trigonal Al6RhGe2 (P31m), neutral antisite rhodium on the germanium sublattice, 54-atom simulation cell; OFR2; density of electronic states g(E) within roughly 0.4 eV on either side of the Fermi level: 0.265 states/eV per atom
orthorhombic Zr2MgN3 (Pnma), cadmium-on-magnesium substitution, on 1 of 8 sublattice sites; r2SCAN; density of electronic states g(E) within roughly 0.4 eV on either side of the Fermi level: 0.164 states/eV per atom
tetragonal Pd9Nb2Y (P4/mmm); TM; density of electronic states g(E) within roughly 0.4 eV on either side of the Fermi level: 0.920 states/eV per atom
Ti2RuZn (P4/mmm), Ni substituting for Zn, 1 in 8; HSEsol; density of electronic states g(E) within roughly 0.4 eV on either side of the Fermi level: 0.378 states/eV per atom